{"formula": "HfFe₄Pt", "sg": "F-43m", "case": "spins up-up-down-down", "xc": "GGA-PBEsol", "net magnetization [μB/atom]": 0.00}